SrPd2AsBi in #107, fixed SrPd2AsSb cell
functional: LAK
density of states within about 0.2 eV of the Fermi energy: 0.370 states/eV per atom